First-principles data

bare Cu(111) slab, surface Cu atom (bonded to H and 9 Cu, and to Si of the adsorbate; 0.1 Å above the adsorbate-free surface's top heavy atom; one of 2 alike) beside intact adsorbed SiH4, coverage 1.14 per nm² | RPBE ΔSCF on r²SCAN+rVV10 geometries (remark: its lab check passed, but had no case like this) | core-level Cu 2p3/2 binding energy (from the Fermi level, calibrated to one measured line): 933.33 eV | core-level Cu 2p3/2 binding-energy shift (relative to the substrate's own line): 0.52 eV